Simulation summary

C13H13NO [P-1]
functional: r2SCAN+rVV10 shifted to the HSE06 gap
refractive index at 589 nm (nearly perpendicular to the ac plane): 1.70
refractive index at 589 nm (at 10° from a): 1.82
refractive index at 589 nm (nearly perpendicular to the ab plane): 2.00

TlGdP2S6 [P21]
functional: r2SCAN+rVV10 shifted to the HSE06 gap
refractive index at 589 nm (along b): 2.52
refractive index at 589 nm (at 36° from a): 2.57
refractive index at 589 nm (at 37° from c): 2.62